First-principles data

With r2SCAN+rVV10, we obtain for rhombohedral Ba$_{10}$Cl$_{4}$FN$_{5}$ (#166) a calculated energy band gap of 1.13 eV.
With HSE06, we obtain for Sr5Mg2Sb5F (Cmcm) a calculated energy band gap of 0.15 eV.
With r2SCAN, we obtain for orthorhombic NO$_{2}$SiY (#63) a calculated energy band gap of 4.60 eV.
With HSE06, we obtain for monoclinic Cr$_{4}$K$_{3}$O$_{16}$P (#9) a calculated energy band gap of 4.37 eV.